[r2SCAN] HfVMn4 (F-43m), neutral V vacancy, 24-atom cell (remark: doubtful): D(E) averaged from about 0.4 eV below to about 0.4 eV above E_F = 0.938 states/eV per atom, spin polarisation of the electronic states near the Fermi level = -4.08 %, total spin moment per cell = 26.5 Bohr magnetons, largest on-site spin moment = 2.575 Bohr magnetons
[v2-sregTM] In₂PSb (P-3m1, #164), neutral missing antimony atom (site 1 of 2), 36-atom cell: D(E) averaged from about 0.4 eV below to about 0.4 eV above E_F = 0.384 states/eV per atom
[HSE06] NbAu (Cmme), Mo substituting for Nb, 1 in 16: D(E) averaged from about 0.4 eV below to about 0.4 eV above E_F = 0.511 states/eV per atom
[r2SCAN] Bi₂RuZr₆ (P31m, #157), neutral missing bismuth atom, 27-atom cell: D(E) averaged from about 0.4 eV below to about 0.4 eV above E_F = 0.943 states/eV per atom
[r2SCAN+SOC] Mg₂Rh₃W (P4/mmm, #123): D(E) averaged from about 0.4 eV below to about 0.4 eV above E_F = 0.584 states/eV per atom
[LDA] Pd3Ni5 (R-3m): D(E) averaged from about 0.4 eV below to about 0.4 eV above E_F = 1.598 states/eV per atom, spin polarisation of the electronic states near the Fermi level = -54.04 %, largest on-site spin moment = 0.739 Bohr magnetons
[vdW-DF-C09] GaIn₃Sb₄ (C2, #5), neutral missing indium atom (site 2 of 2), 24-atom cell: D(E) averaged from about 0.4 eV below to about 0.4 eV above E_F = 0.450 states/eV per atom
[optB86b-vdW] InNi₃Sn₂ (P6/mmm, #191), lead replacing indium, 1 in 6: D(E) averaged from about 0.4 eV below to about 0.4 eV above E_F = 0.469 states/eV per atom
[r2SCAN] Cu₂La₂Mg (P4/mbm, #127), neutral copper on the magnesium site, 30-atom cell: D(E) averaged from about 0.4 eV below to about 0.4 eV above E_F = 0.827 states/eV per atom
[rVV10] MoSe₁₀Ta₃V (R3m, #160), neutral molybdenum on the selenium site (site 9 of 10), 45-atom cell: D(E) averaged from about 0.4 eV below to about 0.4 eV above E_F = 0.484 states/eV per atom, spin polarisation of the electronic states near the Fermi level = -6.89 %, total spin moment per cell = 2.916 Bohr magnetons, largest on-site spin moment = 0.957 Bohr magnetons
[PBEsol] CoPd₃Si₄ (Pm, #6), gold replacing cobalt, 1 in 4: D(E) averaged from about 0.4 eV below to about 0.4 eV above E_F = 0.279 states/eV per atom
[MS-PBEl] In₃Ir₂Sc₃ (P-62m, #189): D(E) averaged from about 0.4 eV below to about 0.4 eV above E_F = 0.591 states/eV per atom
[LDA] HfPtNi4 (F-43m), Mn substituting for Ni, 1 in 16: D(E) averaged from about 0.4 eV below to about 0.4 eV above E_F = 1.054 states/eV per atom, spin polarisation of the electronic states near the Fermi level = 1.40 %, total spin moment per cell = 3.327 Bohr magnetons, largest on-site spin moment = 2.591 Bohr magnetons
[HSE06] CHf₂N₂Nb₂ (C2, #5), boron replacing carbon, 1 in 5: D(E) averaged from about 0.4 eV below to about 0.4 eV above E_F = 0.325 states/eV per atom
[HSE06] Ir₂NbRh (P4/mmm, #123), zirconium replacing niobium, 1 in 8: D(E) averaged from about 0.4 eV below to about 0.4 eV above E_F = 0.299 states/eV per atom
[PBEsol] Bi₄Rh₄Sr₃ (I-42m, #121): D(E) averaged from about 0.4 eV below to about 0.4 eV above E_F = 0.780 states/eV per atom, spin polarisation of the electronic states near the Fermi level = 3.15 %, largest on-site spin moment = 0.158 Bohr magnetons
[PBEsol+D3(BJ)] Au₂In₃Sb₅ (C2/m, #12): D(E) averaged from about 0.4 eV below to about 0.4 eV above E_F = 0.529 states/eV per atom
[r2SCAN] Al₆PtRh₅ (C2/m, #12), zinc replacing aluminum (next to 6 Al, 1 Pt and 7 Rh), 1 in 18: D(E) averaged from about 0.4 eV below to about 0.4 eV above E_F = 0.324 states/eV per atom
[HSE06] As₂GeLa₄ (I-42d, #122): D(E) averaged from about 0.4 eV below to about 0.4 eV above E_F = 0.726 states/eV per atom
[HSE06] MgPtAl5 (P4/mmm), Zn substituting for Al (11-fold site), 1 in 20: D(E) averaged from about 0.4 eV below to about 0.4 eV above E_F = 0.287 states/eV per atom
[PBEsol] As₃Ca₂Mg₅N₂ (I4/mmm, #139), silicon replacing arsenic (12-fold site), 1 in 12: D(E) averaged from about 0.4 eV below to about 0.4 eV above E_F = 0.417 states/eV per atom
[r2SCAN] MoNb₂Si₂Ti₃ (C2, #5): D(E) averaged from about 0.4 eV below to about 0.4 eV above E_F = 1.081 states/eV per atom, excess enthalpy over a mechanical mixture of P-4m2 Nb₅MoSi₂ and P-4m2 Ti₅MoSi₂ = -8.146 meV per atom
[r2SCAN] C₃Cr₂Ta₄ (P3m1, #156): D(E) averaged from about 0.4 eV below to about 0.4 eV above E_F = 0.409 states/eV per atom
[HSE06] CSnY₃ (R-3m, #166), oxygen replacing carbon, 1 in 7: D(E) averaged from about 0.4 eV below to about 0.4 eV above E_F = 0.430 states/eV per atom
[MS1] Pd₅Sr₄Zn₃ (P-6m2, #187): D(E) averaged from about 0.4 eV below to about 0.4 eV above E_F = 0.371 states/eV per atom
[PBEsol] HfNi2ZnAl4 (I4/mmm): D(E) averaged from about 0.4 eV below to about 0.4 eV above E_F = 0.381 states/eV per atom
[PBEsol] Au₂Mg₃Zn (P4/mmm, #123), mercury replacing gold, 1 in 16: D(E) averaged from about 0.4 eV below to about 0.4 eV above E_F = 0.297 states/eV per atom
[HSE06] HfAu2In (Fm-3m), Pb substituting for In, 1 in 8: D(E) averaged from about 0.4 eV below to about 0.4 eV above E_F = 0.284 states/eV per atom
[HSE06] NbSnTi₂ (P4/mmm, #123), tantalum replacing titanium, 1 in 16: D(E) averaged from about 0.4 eV below to about 0.4 eV above E_F = 0.618 states/eV per atom
[rMS-RPBEl] InPt₄Sr₂Zn₃ (P-4m2, #115), thallium replacing indium, 1 in 4: D(E) averaged from about 0.4 eV below to about 0.4 eV above E_F = 0.351 states/eV per atom
[HSE06] Ni5AuCo2 (I4/mmm): D(E) averaged from about 0.4 eV below to about 0.4 eV above E_F = 0.288 states/eV per atom, spin polarisation of the electronic states near the Fermi level = -31.31 %, largest on-site spin moment = 2.201 Bohr magnetons
[PBEsol] YPt3P (Pm), S substituting for P, 1 in 6: D(E) averaged from about 0.4 eV below to about 0.4 eV above E_F = 0.469 states/eV per atom